Computed values

When the reaction F* + Hf(NEtMe)4 → NEtMe* + HfF(NEtMe)3 (Hf(NEtMe)4 = tetrakis(ethylmethylamido)hafnium) on amorphous HfO2 bearing 6.7 fluorine atoms per square nanometer (in-plane cell area 1.19 nm²) is calculated with r2SCAN+rVV10 (remark: crowded by its periodic images; one patch of a glass that a learned potential made; the slab has a lower form), the Bader charge of the reacting F atom at the transition state is -0.78 e and the Bader charge of the reacting N atom at the transition state is -1.24 e.